Calculated properties

Sr2NiZnN (space group P4/mmm)
functional: WC
volume: 20 Å^3/atom

Mg2InSbO6 (space group R3)
functional: TASK
calculated min. direct gap: 3.994 eV

YCuMo2O8 (space group P-1)
functional: HSE06
CBM effective mass: 1.42 m0

Zr5Ir (space group Cmmm), on the lattice of Nb5Ir
functional: PBEsol
remark: without LO-TO splitting
highest optical phonon frequency at Γ: 239 cm⁻¹